Computed values

We ran r²SCAN+rVV10 on the reaction N-H* + GaMe3 → N-GaMe2* + CH4 (first ligand exchange) on AlN(10-10) passivated with one NH₂ group per top-layer Al and one H atom per top-layer N (0.93 nm² cell) and found that its length of the new Ga-N bond in the product is 1.85 Å.